Computed values

Q: What does r2SCAN give for RbAlS2 (space group C2/c)?
A: The average distance between Rb and its 8 nearest neighbours is 3.586 Å.